First-principles data

| formula | space group | functional | remark | result |
|---|---|---|---|---|
| intermetallic Nb2MoRu4Ir | P4/mmm | MACE-MPA-0 (machine-learned potential) | - | atomic volume 15.4 Å³ per atom |
| barium bismuth telluride (BaBi2Te4) | R-3m | DFT-LDA | - | theoretical direct gap Eg,dir 0.467 eV |
| YAgOSe | R-3m | MACE-MPA-0 (machine-learned potential) | - | single-crystal elastic constant C44 45.94 GPa; isotropic Poisson ratio (VRH) 0.315; polycrystalline P-wave velocity 4.294 km s⁻¹; speed of sound (shear waves, polycrystal) 2.232 km s⁻¹; θD^el 278.1 K |
| AgHSe | Aem2 | r2SCAN+D3(BJ) | without LO-TO splitting | top zone-centre optical mode 2355 cm⁻¹ |